We ran PBEsol ΔSCF on r²SCAN+rVV10 geometries on a surface Hf atom (bonded to 6 O, and to Cl of the adsorbate; 2.0 Å below the adsorbate-free surface's top heavy atom) beside intact adsorbed SiMe3Cl on hydroxylated monoclinic HfO$_2$(-111) slab carrying 2.3 terminal OH groups, 2.3 bridging OH groups and 2.3 H$_2$O molecules per square nanometer of surface (coverage 0.76 per nm²) (remark: its lab check passed, but had no case like this; less sure for a transition metal in a compound) and found that its core-level Hf 4f7/2 binding-energy shift (relative to the substrate's own line) is 0.30 eV.